Si(110) with H termination away from the reaction site, reaction SnH4(g) → SnH3* + H* (dissociative adsorption) at two bonded surface atoms (bare Si and bare Si), 1.25 nm² cell
functional: RPBE//r2SCAN+rVV10
remark: r2SCAN+rVV10 missed its lab check on barriers
transition-state energy relative to the adsorbed state: 0.08 eV
saddle-point energy relative to the separated reactants: 0.05 eV
energy barrier of the reverse step: 2.00 eV

Si dangling bond (backed by two N and one O) with As in place of the Si near the interface of SiO2 on Si3N4, 0.7 Å into the amorphous Si3N4 from interface 2
functional: HSE06
remark: one site in one model; shallow levels aren't counted
equilibrium charge state for EF = E_VBM of a-Si3N4: 0.00 e
stable charge state with the Fermi level at the conduction band minimum of a-Si3N4: -2 e

the bcc W(110) / 3 atomic planes of Ta-terminated rock-salt TaN(111) / fcc Cu(111) junction, listed from the bottom up, matched at 10:9:12 surface cells, strained by up to 4.1%, each crystal's close-packed rows turned from the last one's by 0° then 29°
functional: r2SCAN
remark: this method missed its lab check; an idealized interface
interfacial work of adhesion between TaN and the underlying W: 6.51 J m⁻²
Wad between the TaN and the upper Cu: 3.96 J m⁻²

gas-phase dissociative ionization e⁻ + Mo(O)MeCl → Mo(O)Me + Cl⁺ + 2 e⁻
functional: r2SCAN-D4//ωB97X-D3(BJ)
remark: not checked against measurements
reaction threshold energy from thermochemistry at 0 K: 17.72 eV